GGA-PBEsol run on Pb2Cd2Se2TeS [P4/mmm] finished: density of states N(E) averaged over approximately E_F ± 0.2 eV = 0.185 states/eV per atom